Task: estimate the DFT (r2SCAN) result for the (11-20) surface of VHfNbC3 (P3m1) (9.4 Å film).
Answer: calculated VBM–CBM gap 0.0 eV

Q: What does mTASK give for YZnPO (C2/m)?
A: The calculated VBM–CBM gap is 2.3 eV.

Q: What does mBEEF give for InAl4N4As (#82)?
A: The calculated VBM–CBM gap is 2.1 eV.

Q: What does DFT (PBEsol) give for the (110) surface of RbAlO2 (I-42d) (4.0 Å film)?
A: The calculated VBM–CBM gap is 2.5 eV.

Q: What does HSE06+D3 give for a free-standing 2D crystal of PtS2Cl2 (#12) (layer count 4)?
A: The calculated VBM–CBM gap is 1.4 eV.

Task: estimate the DFT (PBEsol) result for Li3Ag6Au2 (C2/m).
Answer: calculated VBM–CBM gap 0.0 eV

Task: estimate the hybrid DFT (HSE06) result for the (100) face of La3AuAg3 (#44) (5.6 Å thick layer).
Answer: calculated VBM–CBM gap 0.0 eV

Task: estimate the hybrid DFT (HSE06) result for CdZn5Se4Te2 (P31m).
Answer: calculated VBM–CBM gap 2.0 eV

Task: estimate the HSE12s result for a (010) slab of YPtAg (≈14-Å-thick layer with the outermost Y substituted by Lu, indices in the ordered crystal's lattice basis).
Answer: calculated VBM–CBM gap 0.0 eV

Task: estimate the HSEsol result for the (100) face of Rh2Si (#62) (10.7 Å thick layer).
Answer: calculated VBM–CBM gap 0.0 eV

Q: What does WC give for BaSrPd2P2 (#164)?
A: The calculated VBM–CBM gap is 0.0 eV.

Task: estimate the PBEsol+DMFT result for the (100) face of MnFeAl (#129) (4.2 Å thick layer).
Answer: calculated VBM–CBM gap 0.0 eV

Task: estimate the r2SCAN+SOC result for CaAuZn2 (#63).
Answer: calculated VBM–CBM gap 0.0 eV

Task: estimate the hybrid DFT (HSE06) result for the (11-20) surface of SrBiO3 (R-3) (6.1 Å film).
Answer: calculated VBM–CBM gap 2.2 eV

Task: estimate the r2SCAN+D3(BJ) result for Rb2KCu3As2 (#166).
Answer: calculated VBM–CBM gap 1.6 eV

Q: What does HISS give for ZrNb2N (#129)?
A: The calculated VBM–CBM gap is 0.0 eV.

Q: What does DFT (LDA) give for Pt2AuPd5 (#139)?
A: The calculated VBM–CBM gap is 0.0 eV.

Task: estimate the hybrid DFT (HSE06) result for a (001) film of Ti4CSb2 (about 14 Å thick (on the ordered crystal's own axes), with V for the outermost Ti).
Answer: calculated VBM–CBM gap 0.0 eV

Q: What does HISS+SOC give for the (010) face of PbSnS2 (#12) (8.2 Å thick layer) (remark: doubtful: the cells may differ in a second way, such as a distortion that only some of them made, so their differences needn't come from the stated change)?
A: The calculated VBM–CBM gap is 1.6 eV.
As measured, bulk PbSnS2 (Pnma) has an optical gap of 1.05 eV.

Task: estimate the DFT (LDA) result for the (111) face of Mg3Ga (#221) (7.5 Å thick layer).
Answer: calculated VBM–CBM gap 0.0 eV

Task: estimate the HISS result for a free-standing 2D crystal of CaSn2S5 (#59) (number of layers: 1).
Answer: calculated VBM–CBM gap 2.9 eV

Q: What does evGW0@r2SCAN give for Rb2GeClBr3 (Immm)?
A: The calculated VBM–CBM gap is 2.4 eV.

Q: What does HISS give for the (010) face of Ge5Si3C2 (#44) (5.4 Å thick layer)?
A: The calculated VBM–CBM gap is 0.0 eV.

Q: What does HSE06+D3 give for In2Te5 (#36)?
A: The calculated VBM–CBM gap is 1.3 eV.